amorphous SiO₂ with 4.1×10¹⁴ OH/cm², reaction [C4H12NSi]* + Ru(chd)(CO)3 → [C4H12NSi]Ru(chd)(CO)2* + CO (Ru(chd)(CO)3 = tricarbonyl(1,3-cyclohexadiene)ruthenium) at a full inhibitor layer of bis(dimethylamino)dimethylsilane (bound by SiMe2(NMe2)2 + H* → SiC4H12N* + C2H7N; 2.1 per nm²), 1.45 nm² cell, gas at 10 Pa by transition-state theory on ωB97M-V//r2SCAN+rVV10 (remark: not checked against measurements; an unconfirmed saddle; one patch of a glass that a learned potential made; the slab has a lower form; with estimated vibrations) → activation energy of the reaction from the adsorbed state, from the local Arrhenius slope at 250 °C 1.87 eV, log10 of the rate constant from the adsorbed state in s⁻¹ at 250 °C -4.1, decadic logarithm of the reverse reaction rate constant, k in s⁻¹, at 250 °C 6.0, log10 of the reaction probability per surface collision at 250 °C -15.4
amorphous Si3N4 with 4.3 NH2 and 4.3 NH per nm², reaction N-H* + RuCp2 → N-Ru(C5H5)* + CpH (RuCp2 = bis(cyclopentadienyl)ruthenium) at a full inhibitor layer of acetic acid (bound by AcOH + NH2* → C2H3O2* + NH3; 4.3 per nm²), 1.16 nm² cell, gas at 10 Pa by transition-state theory on r2SCAN+rVV10 (remark: not checked against measurements; its edge-sharing tetrahedra may be unusually reactive; one patch of a glass that a learned potential made; the slab has a lower form; with estimated vibrations) → activation energy of the reaction from the adsorbed state, from the local Arrhenius slope at 250 °C 3.21 eV, log10 of the frequency factor for reaction of the adsorbed molecule in s⁻¹ at 250 °C 11.8, log10 of the rate constant from the adsorbed state in s⁻¹ at 250 °C -19.2, decadic logarithm of the reverse reaction rate constant, k in s⁻¹, at 250 °C 4.4, Arrhenius-form activation energy for release of the gaseous product from the surface at 250 °C 1.22 eV, log10 of the prefactor of desorption of the gaseous product in s⁻¹ at 250 °C 18.4
Cu(111) (clean surface), reaction RuO4 → RuO3* + O* at a full inhibitor layer of methanesulfonic acid (bound by MeSO3H → CH3SO3* + ½ H2; 5.4 per nm²), less one molecule per cell,, 1.48 nm² cell, gas at 10 Pa by transition-state theory on r2SCAN+rVV10 (remark: not checked against measurements; the inhibitors move aside, over an unknown barrier; the reference layer relaxed to a lower form; with estimated vibrations) → activation energy of the reaction from the adsorbed state, from the local Arrhenius slope at 250 °C 1.01 eV, log10 of the frequency factor for reaction of the adsorbed molecule in s⁻¹ at 250 °C 13.2, log10 of the rate constant from the adsorbed state in s⁻¹ at 250 °C 3.5, decadic logarithm of the reverse reaction rate constant, k in s⁻¹, at 250 °C 9.1, log10 of the site-normalized forward reaction rate in s⁻¹ at 250 °C, treating the reaction as irreversible 3.4
bare W(110), reaction [C2H5O]* + HfI4 → I* + [C2H5O]HfI3 at a full inhibitor layer of ethanol (bound by EtOH → C2H5O* + ½ H2; 6.7 per nm²), 1.48 nm² cell, gas at 10 Pa by transition-state theory on optB88-vdW//r2SCAN+rVV10 (remark: not checked against measurements; a lower path may exist; from a constrained structure, not a true saddle; with estimated vibrations) → activation energy of the reaction from the adsorbed state, from the local Arrhenius slope at 250 °C 0.88 eV, log10 of the rate constant from the adsorbed state in s⁻¹ at 250 °C 3.6, decadic logarithm of the reverse reaction rate constant, k in s⁻¹, at 250 °C 3.6, log10 of the reaction probability per surface collision at 250 °C -8.0
hydroxylated (1̄11) surface of monoclinic ZrO₂, with 4.5 bridging OH groups per nm², reaction C4H12NSi* + H2 → C4H13NSi + H* at a full inhibitor layer of bis(dimethylamino)dimethylsilane (bound by SiMe2(NMe2)2 + H* → SiC4H12N* + C2H7N; 2.3 per nm²), 1.33 nm² cell, gas at 10 Pa by transition-state theory on HSE06-D3(BJ)//r2SCAN+rVV10 (remark: r2SCAN+rVV10 missed its lab check on layers' densities and losses; a higher saddle may lie on the way) → activation energy of the reaction from the adsorbed state, from the local Arrhenius slope at 250 °C 1.77 eV, log10 of the rate constant from the adsorbed state in s⁻¹ at 250 °C -5.5, log10 of the reaction probability per surface collision at 250 °C -19.6
bare Ru(0001), reaction Ru(tmm)(CO)3 → C7H5O3Ru* + H* (by C-H scission; Ru(tmm)(CO)3 = tricarbonyl(trimethylenemethane)ruthenium) at a full inhibitor layer of benzaldehyde (bound by benzaldehyde → C7H5O* + ½ H2; 2.5 per nm²), less one molecule per cell,, 1.57 nm² cell, gas at 10 Pa by transition-state theory on rev-vdW-DF2//r2SCAN+rVV10 (remark: not checked against measurements; with estimated vibrations) → activation energy of the reaction from the adsorbed state, from the local Arrhenius slope at 250 °C 0.47 eV, log10 of the rate constant from the adsorbed state in s⁻¹ at 250 °C 7.9, decadic logarithm of the reverse reaction rate constant, k in s⁻¹, at 250 °C 9.1, log10 of the reaction probability per surface collision at 250 °C -4.5
amorphous HfO₂ with 6.7×10¹⁴ OH/cm², reaction O-H* + HfCp(NMe2)3 → O-Hf(C5H5)(NMe2)2* + HNMe2 (HfCp(NMe2)3 = (cyclopentadienyl)tris(dimethylamido)hafnium) at a full inhibitor layer of ethanol (bound by EtOH + OH* → C2H5O* + H2O; 5.9 per nm²), less one molecule per cell,, 1.19 nm² cell, gas at 10 Pa by transition-state theory on ωB97M-V//r2SCAN+rVV10 (remark: not checked against measurements; one patch of a glass that a learned potential made; with estimated vibrations) → activation energy of the reaction from the adsorbed state, from the local Arrhenius slope at 250 °C 2.07 eV, log10 of the rate constant from the adsorbed state in s⁻¹ at 250 °C -11.9, log10 of the reaction probability per surface collision at 250 °C -23.2
amorphous Al₂O₃ with 7.2×10¹⁴ OH/cm², reaction O-H* + HfCl4 → O-HfCl3* + HCl at a full inhibitor layer of bis(dimethylamino)dimethylsilane (bound by SiMe2(NMe2)2 + H* → SiC4H12N* + C2H7N; 1.8 per nm²), 1.11 nm² cell, gas at 10 Pa by transition-state theory on rev-vdW-DF2//r2SCAN+rVV10 (remark: not checked against measurements; a lower path may exist; from a constrained structure, not a true saddle; one patch of a glass that a learned potential made; the slab has a lower form; the top may be a constrained point on the way into the layer; with estimated vibrations) → activation energy of the reaction from the adsorbed state, from the local Arrhenius slope at 250 °C 0.89 eV, log10 of the rate constant from the adsorbed state in s⁻¹ at 250 °C 5.7, log10 of the reaction probability per surface collision at 250 °C -4.2
bare Co(0001), reaction BuPO3H2 → O2P(OH)Bu* + H* (by O-H scission; BuPO3H2 = butylphosphonic acid), 1.47 nm² cell, gas at 10 Pa by transition-state theory on optB88-vdW//r2SCAN+rVV10 (remark: r2SCAN+rVV10 missed its lab check on sticking probabilities) → activation energy of the reaction from the adsorbed state, from the local Arrhenius slope at 250 °C 0.21 eV, log10 of the rate constant from the adsorbed state in s⁻¹ at 250 °C 11.2, decadic logarithm of the reverse reaction rate constant, k in s⁻¹, at 250 °C 3.6, log10 of the reaction probability per surface collision at 250 °C 0.0
Cu2O(100) with 5.6 bridging OH per nm² (a model of copper's native oxide), carrying the product of O-H* + Ru(PhEt)(Et-chd) → O-Ru(PhEt)(Et-chd·H)*, reaction Ru(PhEt)(Et-chd·H)* + H2 → Ru(Et-chd·H)(H2)* + PhEt, 1.43 nm² cell, gas at 10 Pa by transition-state theory on rev-vdW-DF2//r2SCAN+rVV10 (remark: not checked against measurements; a lower path may exist; from a constrained structure, not a true saddle; with estimated vibrations) → activation energy of the reaction from the adsorbed state, from the local Arrhenius slope at 250 °C 0.93 eV, log10 of the rate constant from the adsorbed state in s⁻¹ at 250 °C 2.4, log10 of the reaction probability per surface collision at 250 °C -9.9
clean TiN(100), reaction C5H4N* + H2 → pyridine + H* at a full inhibitor layer of pyridine (bound by pyridine → C5H4N* + ½ H2; 4.5 per nm²), 1.78 nm² cell, gas at 10 Pa by transition-state theory on rev-vdW-DF2//r2SCAN+rVV10 (remark: r2SCAN+rVV10 missed its lab check on layers' densities and losses) → activation energy of the reaction from the adsorbed state, from the local Arrhenius slope at 250 °C 0.54 eV, log10 of the rate constant from the adsorbed state in s⁻¹ at 250 °C 7.1, decadic logarithm of the reverse reaction rate constant, k in s⁻¹, at 250 °C 5.4, Arrhenius-form activation energy for release of the gaseous product from the surface at 250 °C 0.98 eV, log10 k in s⁻¹ for the product desorption step at 250 °C 8.1, log10 of the reaction probability per surface collision at 250 °C -7.5